Nb at the Σ19 (116)[1-10] symmetric tilt grain boundary in bcc Mo, area per solute atom of 0.61 nm² by PBEsol (remark: only its sign in r2SCAN was checked against measurements) -> Rice-Wang change in the work of separation per solute atom (negative if embrittling) (solute left where the cleavage finds it) 0.39 eV
S impurity at the fcc-Cu Σ13(510)[001] STGB, area per solute atom of 0.98 nm² by r²SCAN (remark: only its sign was checked against measurements) -> Rice-Wang change in the work of separation per solute atom (negative if embrittling) (solute at its most stable site on either fracture surface) -1.70 eV, change in the work of separation per area (solute at its most stable site on either fracture surface) -0.28 J/m²